Relaxed structures from a DFT study of CH3NHC adsorbed on Co/Si-terminated CoSi2(110)

They can include metastable forms and reference structures, such as a clean host or a free molecule. Learned potentials proposed many of the starting structures, and made any amorphous part.

A slab (C2Co30H4NSi60), relaxed in rev-vdW-DF2 with the first 54 atoms held:
97
Lattice="11.3475 0 0 -3.7825 10.6985 0 0 0 25" pbc="T T F"
Co 0 0 6
Si 6.935 0.446 6
Si 9.456 1.337 6
Co 5.043 1.783 6
Si 0.63 2.229 6
Si 3.152 3.12 6
Co -1.261 3.566 6
Si 5.674 4.012 6
Si 8.195 4.904 6
Co 3.783 5.349 6
Si -0.63 5.795 6
Si 1.891 6.687 6
Co -2.522 7.132 6
Si 4.413 7.578 6
Si 6.935 8.47 6
Co 2.522 8.915 6
Si -1.891 9.361 6
Si 0.63 10.253 6
Si 1.261 0.446 7.891
Co 8.195 0.892 7.891
Si 3.783 1.337 7.891
Si 6.304 2.229 7.891
Co 1.891 2.675 7.891
Si 8.826 3.12 7.891
Si 0 4.012 7.891
Co 6.935 4.458 7.891
Si 2.522 4.904 7.891
Si 5.043 5.795 7.891
Co 0.63 6.241 7.891
Si 7.565 6.687 7.891
Si -1.261 7.578 7.891
Co 5.674 8.024 7.891
Si 1.261 8.47 7.891
Si 3.782 9.361 7.891
Co -0.63 9.807 7.891
Si 6.304 10.253 7.891
Co 0 0 9.783
Si 6.935 0.446 9.783
Si 9.456 1.337 9.783
Co 5.043 1.783 9.783
Si 0.63 2.229 9.783
Si 3.152 3.12 9.783
Co -1.261 3.566 9.783
Si 5.674 4.012 9.783
Si 8.195 4.904 9.783
Co 3.783 5.349 9.783
Si -0.63 5.795 9.783
Si 1.891 6.687 9.783
Co -2.522 7.132 9.783
Si 4.413 7.578 9.783
Si 6.935 8.47 9.783
Co 2.522 8.915 9.783
Si -1.891 9.361 9.783
Si 0.63 10.253 9.783
Co 1.903 2.676 11.628
Co 0.593 6.254 11.632
Co 5.677 8.01 11.617
Co -0.613 9.818 11.62
Si 1.26 0.44 11.693
Co 8.187 0.866 11.658
Si 3.796 1.341 11.699
Si 6.298 2.225 11.691
Si 8.836 3.081 11.653
Si 0.008 4.019 11.669
Co 6.955 4.475 11.726
Si 2.504 4.924 11.692
Si 5.015 5.804 11.707
Si 7.584 6.705 11.707
Si -1.292 7.598 11.715
Si 1.272 8.468 11.703
Si 3.77 9.329 11.71
Si 6.321 10.25 11.683
Si 6.912 0.427 13.518
Si 9.492 1.346 13.519
Si 0.635 2.218 13.518
Si 3.118 3.123 13.544
Co -1.237 3.567 13.503
Si 5.574 3.994 13.479
Si 6.811 8.514 13.546
Si -1.814 9.411 13.548
Co 5.031 1.772 13.573
Si 8.229 4.82 13.595
Co 3.729 5.38 13.575
Si -0.653 5.829 13.583
Si 1.781 6.66 13.571
Si 4.468 7.604 13.576
Co 2.52 8.878 13.581
Si 0.608 10.22 13.558
Co -3.768 10.676 13.571
Co 8.745 7.259 13.669
C 7.965 6.133 14.898
N 7.494 6.134 16.121
H 7.076 5.278 16.494
H 8.221 8.009 16.691
H 6.448 7.821 16.847
C 7.419 7.317 16.977
H 7.539 7.017 18.026

A slab (C2Co30H4NSi60), relaxed in rev-vdW-DF2 with the first 54 atoms held:
97
Lattice="11.3475 0 0 -3.7825 10.6985 0 0 0 25" pbc="T T F"
Co 0 0 6
Si 6.935 0.446 6
Si 9.456 1.337 6
Co 5.043 1.783 6
Si 0.63 2.229 6
Si 3.152 3.12 6
Co -1.261 3.566 6
Si 5.674 4.012 6
Si 8.195 4.904 6
Co 3.783 5.349 6
Si -0.63 5.795 6
Si 1.891 6.687 6
Co -2.522 7.132 6
Si 4.413 7.578 6
Si 6.935 8.47 6
Co 2.522 8.915 6
Si -1.891 9.361 6
Si 0.63 10.253 6
Si 1.261 0.446 7.891
Co 8.195 0.892 7.891
Si 3.783 1.337 7.891
Si 6.304 2.229 7.891
Co 1.891 2.675 7.891
Si 8.826 3.12 7.891
Si 0 4.012 7.891
Co 6.935 4.458 7.891
Si 2.522 4.904 7.891
Si 5.043 5.795 7.891
Co 0.63 6.241 7.891
Si 7.565 6.687 7.891
Si -1.261 7.578 7.891
Co 5.674 8.024 7.891
Si 1.261 8.47 7.891
Si 3.782 9.361 7.891
Co -0.63 9.807 7.891
Si 6.304 10.253 7.891
Co 0 0 9.783
Si 6.935 0.446 9.783
Si 9.456 1.337 9.783
Co 5.043 1.783 9.783
Si 0.63 2.229 9.783
Si 3.152 3.12 9.783
Co -1.261 3.566 9.783
Si 5.674 4.012 9.783
Si 8.195 4.904 9.783
Co 3.783 5.349 9.783
Si -0.63 5.795 9.783
Si 1.891 6.687 9.783
Co -2.522 7.132 9.783
Si 4.413 7.578 9.783
Si 6.935 8.47 9.783
Co 2.522 8.915 9.783
Si -1.891 9.361 9.783
Si 0.63 10.253 9.783
Co 8.197 0.893 11.617
Co 6.953 4.454 11.631
Co 0.631 6.24 11.65
Co 5.655 8.026 11.632
Si 1.243 0.438 11.7
Si 3.798 1.343 11.698
Si 6.298 2.227 11.697
Co 1.89 2.671 11.663
Si 8.827 3.116 11.678
Si -0.004 4.016 11.703
Si 2.526 4.902 11.701
Si 5.055 5.796 11.677
Si 7.553 6.685 11.677
Si -1.266 7.577 11.706
Si 1.263 8.467 11.699
Si 3.781 9.366 11.679
Co -0.633 9.809 11.662
Si 6.31 10.253 11.697
Si 6.978 0.475 13.546
Si 9.412 1.308 13.548
Si 0.594 2.215 13.51
Si 3.188 3.129 13.509
Co 10.045 3.518 13.532
Si 5.734 4.018 13.544
Co 3.854 5.33 13.53
Si -0.69 5.779 13.548
Si 1.957 6.707 13.54
Co 8.752 7.147 13.534
Co 2.558 8.968 13.531
Si -1.927 9.351 13.509
Si 0.662 10.263 13.511
Co 5.056 1.789 13.582
Si 8.181 4.897 13.596
Si 4.424 7.583 13.602
Si 6.866 8.46 13.55
Co 7.549 10.688 13.583
C 0.642 6.239 14.799
N 0.673 6.231 16.118
H -0.156 5.932 16.634
H 2.696 5.965 16.635
H 2.127 7.657 16.646
C 1.846 6.619 16.891
H 1.625 6.537 17.961

A slab (C2Co30H4NSi60), relaxed in rev-vdW-DF2 with the first 54 atoms held:
97
Lattice="11.3475 0 0 -3.7825 10.6985 0 0 0 25" pbc="T T F"
Co 0 0 6
Si 6.935 0.446 6
Si 9.456 1.337 6
Co 5.043 1.783 6
Si 0.63 2.229 6
Si 3.152 3.12 6
Co -1.261 3.566 6
Si 5.674 4.012 6
Si 8.195 4.904 6
Co 3.783 5.349 6
Si -0.63 5.795 6
Si 1.891 6.687 6
Co -2.522 7.132 6
Si 4.413 7.578 6
Si 6.935 8.47 6
Co 2.522 8.915 6
Si -1.891 9.361 6
Si 0.63 10.253 6
Si 1.261 0.446 7.891
Co 8.195 0.892 7.891
Si 3.783 1.337 7.891
Si 6.304 2.229 7.891
Co 1.891 2.675 7.891
Si 8.826 3.12 7.891
Si 0 4.012 7.891
Co 6.935 4.458 7.891
Si 2.522 4.904 7.891
Si 5.043 5.795 7.891
Co 0.63 6.241 7.891
Si 7.565 6.687 7.891
Si -1.261 7.578 7.891
Co 5.674 8.024 7.891
Si 1.261 8.47 7.891
Si 3.782 9.361 7.891
Co -0.63 9.807 7.891
Si 6.304 10.253 7.891
Co 0 0 9.783
Si 6.935 0.446 9.783
Si 9.456 1.337 9.783
Co 5.043 1.783 9.783
Si 0.63 2.229 9.783
Si 3.152 3.12 9.783
Co -1.261 3.566 9.783
Si 5.674 4.012 9.783
Si 8.195 4.904 9.783
Co 3.783 5.349 9.783
Si -0.63 5.795 9.783
Si 1.891 6.687 9.783
Co -2.522 7.132 9.783
Si 4.413 7.578 9.783
Si 6.935 8.47 9.783
Co 2.522 8.915 9.783
Si -1.891 9.361 9.783
Si 0.63 10.253 9.783
Co 8.179 0.879 11.616
Co 1.889 2.688 11.62
Co 6.973 4.442 11.632
Co 5.665 8.022 11.626
Si 1.243 0.449 11.686
Si 3.796 1.368 11.711
Si 6.295 2.228 11.702
Si 8.858 3.099 11.716
Si -0.016 3.992 11.704
Si 2.55 4.892 11.704
Si 5.064 5.776 11.69
Co 0.607 6.226 11.732
Si 7.559 6.678 11.671
Si -1.273 7.619 11.655
Si 1.266 8.477 11.689
Si 3.771 9.357 11.697
Co -0.624 9.834 11.656
Si 6.308 10.259 11.695
Si 9.375 1.284 13.546
Si 2.005 6.706 13.462
Co 8.801 7.132 13.506
Si 4.454 7.577 13.549
Si 6.927 8.48 13.522
Si -1.924 9.352 13.522
Si 0.652 10.266 13.521
Co 11.334 0.023 13.577
Si 6.961 0.479 13.559
Co 5.048 1.817 13.581
Si 0.763 2.182 13.556
Si 3.102 3.097 13.577
Si 5.785 4.035 13.57
Si 8.218 4.866 13.583
Co 3.84 5.319 13.572
Si -0.674 5.867 13.591
Co 2.537 8.926 13.57
Co -1.169 3.435 13.665
C -0.39 4.562 14.896
N 0.067 4.543 16.123
H 0.322 6.605 16.365
H 0.086 3.643 16.612
H 1.737 5.62 16.848
C 0.637 5.676 16.854
H 0.277 5.663 17.891

A slab (C2Co30H4NSi60), relaxed in rev-vdW-DF2 with the first 54 atoms held:
97
Lattice="11.3475 0 0 -3.7825 10.6985 0 0 0 25" pbc="T T F"
Co 0 0 6
Si 6.935 0.446 6
Si 9.456 1.337 6
Co 5.043 1.783 6
Si 0.63 2.229 6
Si 3.152 3.12 6
Co -1.261 3.566 6
Si 5.674 4.012 6
Si 8.195 4.904 6
Co 3.783 5.349 6
Si -0.63 5.795 6
Si 1.891 6.687 6
Co -2.522 7.132 6
Si 4.413 7.578 6
Si 6.935 8.47 6
Co 2.522 8.915 6
Si -1.891 9.361 6
Si 0.63 10.253 6
Si 1.261 0.446 7.891
Co 8.195 0.892 7.891
Si 3.783 1.337 7.891
Si 6.304 2.229 7.891
Co 1.891 2.675 7.891
Si 8.826 3.12 7.891
Si 0 4.012 7.891
Co 6.935 4.458 7.891
Si 2.522 4.904 7.891
Si 5.043 5.795 7.891
Co 0.63 6.241 7.891
Si 7.565 6.687 7.891
Si -1.261 7.578 7.891
Co 5.674 8.024 7.891
Si 1.261 8.47 7.891
Si 3.782 9.361 7.891
Co -0.63 9.807 7.891
Si 6.304 10.253 7.891
Co 0 0 9.783
Si 6.935 0.446 9.783
Si 9.456 1.337 9.783
Co 5.043 1.783 9.783
Si 0.63 2.229 9.783
Si 3.152 3.12 9.783
Co -1.261 3.566 9.783
Si 5.674 4.012 9.783
Si 8.195 4.904 9.783
Co 3.783 5.349 9.783
Si -0.63 5.795 9.783
Si 1.891 6.687 9.783
Co -2.522 7.132 9.783
Si 4.413 7.578 9.783
Si 6.935 8.47 9.783
Co 2.522 8.915 9.783
Si -1.891 9.361 9.783
Si 0.63 10.253 9.783
Co 8.196 0.892 11.617
Co 6.953 4.454 11.63
Co 5.655 8.026 11.633
Si 1.243 0.438 11.7
Si 3.798 1.343 11.698
Si 6.298 2.227 11.697
Co 1.889 2.671 11.663
Si 8.827 3.116 11.678
Si -0.005 4.016 11.704
Si 2.526 4.901 11.701
Si 5.056 5.795 11.676
Co 0.631 6.241 11.65
Si 7.553 6.686 11.677
Si -1.266 7.577 11.706
Si 1.262 8.468 11.699
Si 3.781 9.365 11.679
Co -0.633 9.809 11.663
Si 6.31 10.253 11.696
Si 6.977 0.474 13.546
Si 9.412 1.307 13.548
Si 0.593 2.216 13.51
Si 3.187 3.129 13.509
Co 10.044 3.517 13.533
Si 5.738 4.019 13.545
Co 3.856 5.329 13.529
Si -0.69 5.779 13.549
Si 1.958 6.705 13.541
Co 8.752 7.146 13.534
Si 6.867 8.459 13.55
Co 2.558 8.966 13.531
Si -1.927 9.351 13.509
Si 0.663 10.265 13.511
Co 5.057 1.79 13.582
Si 8.18 4.897 13.596
Si 4.424 7.582 13.601
Co 7.548 10.688 13.583
C 0.647 6.227 14.8
N 0.687 6.193 16.118
H -0.139 5.883 16.634
H 2.712 5.896 16.608
H 2.159 7.593 16.669
C 1.87 6.552 16.889
H 1.658 6.444 17.959

A slab (C2Co30H4NSi60), relaxed in rev-vdW-DF2 with the first 54 atoms held:
97
Lattice="11.3475 0 0 -3.7825 10.6985 0 0 0 25" pbc="T T F"
Co 0 0 6
Si 6.935 0.446 6
Si 9.456 1.337 6
Co 5.043 1.783 6
Si 0.63 2.229 6
Si 3.152 3.12 6
Co -1.261 3.566 6
Si 5.674 4.012 6
Si 8.195 4.904 6
Co 3.783 5.349 6
Si -0.63 5.795 6
Si 1.891 6.687 6
Co -2.522 7.132 6
Si 4.413 7.578 6
Si 6.935 8.47 6
Co 2.522 8.915 6
Si -1.891 9.361 6
Si 0.63 10.253 6
Si 1.261 0.446 7.891
Co 8.195 0.892 7.891
Si 3.783 1.337 7.891
Si 6.304 2.229 7.891
Co 1.891 2.675 7.891
Si 8.826 3.12 7.891
Si 0 4.012 7.891
Co 6.935 4.458 7.891
Si 2.522 4.904 7.891
Si 5.043 5.795 7.891
Co 0.63 6.241 7.891
Si 7.565 6.687 7.891
Si -1.261 7.578 7.891
Co 5.674 8.024 7.891
Si 1.261 8.47 7.891
Si 3.782 9.361 7.891
Co -0.63 9.807 7.891
Si 6.304 10.253 7.891
Co 0 0 9.783
Si 6.935 0.446 9.783
Si 9.456 1.337 9.783
Co 5.043 1.783 9.783
Si 0.63 2.229 9.783
Si 3.152 3.12 9.783
Co -1.261 3.566 9.783
Si 5.674 4.012 9.783
Si 8.195 4.904 9.783
Co 3.783 5.349 9.783
Si -0.63 5.795 9.783
Si 1.891 6.687 9.783
Co -2.522 7.132 9.783
Si 4.413 7.578 9.783
Si 6.935 8.47 9.783
Co 2.522 8.915 9.783
Si -1.891 9.361 9.783
Si 0.63 10.253 9.783
Co 8.21 0.89 11.646
Co 1.882 2.662 11.633
Co 0.629 6.254 11.633
Co 5.684 8.032 11.617
Co -0.644 9.817 11.618
Si 1.232 0.433 11.718
Si 3.799 1.338 11.714
Si 6.301 2.226 11.698
Si 8.833 3.132 11.69
Si -0.009 4.016 11.691
Co 6.928 4.471 11.651
Si 2.522 4.896 11.697
Si 5.011 5.804 11.708
Si 7.594 6.691 11.703
Si -1.281 7.571 11.699
Si 1.275 8.491 11.706
Si 3.78 9.351 11.704
Si 6.335 10.252 11.714
Si 9.478 1.367 13.537
Si 5.666 4.021 13.522
Si 8.206 4.934 13.525
Si -0.631 5.825 13.539
Si 1.849 6.679 13.543
Si 6.975 0.463 13.553
Co 5.058 1.793 13.58
Si 0.623 2.246 13.552
Si 3.102 3.09 13.563
Co -1.267 3.598 13.555
Co 3.753 5.328 13.575
Co -2.522 7.165 13.648
Si 4.409 7.563 13.625
Si 6.722 8.213 13.569
Co 2.538 8.915 13.57
Si -1.55 9.301 13.579
Si 0.65 10.255 13.611
Co 7.565 10.69 13.641
C -3.181 9.024 14.468
N 7.837 9.831 15.601
H 2.139 0.004 16.03
H 6.955 9.564 16.049
C -2.491 10.258 16.568
H 0.851 0.32 17.225
H -2.131 9.406 17.169
